Simulation summary

According to r²SCAN, the exchange of a host Si atom with a neighboring Si vacancy in orthorhombic zirconium monosilicide (space group Cmcm, No. 63) (2.44 Å jump with fractional vector 0, -0.16, -0.5) (remark: not checked against measurements) has an activation barrier for the jump of 0.78 eV.
According to transition-state theory on ωB97M-V//r2SCAN+rVV10, the reaction O-H* + Si2Cl6 → O-Si(SiCl3)Cl2* + HCl (first ligand exchange; SiCl3 = trichlorosilyl) on hydroxylated HfO2 (monoclinic) (-111), 2.3 terminal + 2.3 bridging OH/nm^2 (1.31 nm² cell) (remark: r2SCAN+rVV10 missed its lab check on barriers; a higher saddle may lie on the way; the saddle may be that of another motion) has a log10 k_int (k_int in s⁻¹, from an intermediate) at 100 °C of 2.9, a log10 k_int (k_int in s⁻¹, from an intermediate) at 200 °C of 5.1, a log10 k_int (k_int in s⁻¹, from an intermediate) at 300 °C of 6.6 and a log10 k_int (k_int in s⁻¹, from an intermediate) at 400 °C of 7.6.
According to r2SCAN on HSE06 geometries, O on C's site next to a vacancy of C in C (space group Fd-3m) (charge -1, spin 3/2, about Cs symmetry, nucleus: C with 4 C at 1.54 to 1.55 Å, 6.1 Å from the atom with the most spin, mean of 2 alike) (remark: the ground state is unsure) has an integrated spin magnetization in the atom's Voronoi volume of 0.033 electrons.
According to B2GP-PLYP-D3(BJ)//ωB97X-D3(BJ), the gas-phase ion-pair formation e⁻ + FeCpCl → FeCl⁺ + Cp⁻ + e⁻ (remark: not checked against measurements) has a reaction threshold energy from thermochemistry at 0 K of 9.93 eV.